| Crystal | Symmetry | Functional | Result |
|---|---|---|---|
| La3CrO | Pm-3m | HSE06 | density of states within about 0.4 eV of the Fermi level 0.777 states/eV per atom; spin polarisation near the Fermi level 6.79 %; largest spin moment on one atom 4.049 μB |
| TaMo2C2 | P4/mbm | LDA | density of states within about 0.4 eV of the Fermi level 0.588 states/eV per atom |